DFT results

r²SCAN ΔSCF on HSE06 geometries gives a Ge atom (bonded to 3 Si at 2.42 to 2.49 Å; 2.0 Å from the defect's centre; 0.8 Å into the Si0.5Ge0.5 from the interface) at a Si vacancy (charge -1; spin moment 1 μB; 2.1 Å into the Si0.5Ge0.5 from the interface) in a stack of pseudomorphic Si0.5Ge0.5 on Si(001) (remark: atoms' shifts narrowly missed their lab check; one small model of the interface; the mean of any spin-split line) a Ge 2p BE shift (reference: mean line position inside defect-free Si<sub>0.5</sub>Ge<sub>0.5</sub>) of -0.90 eV.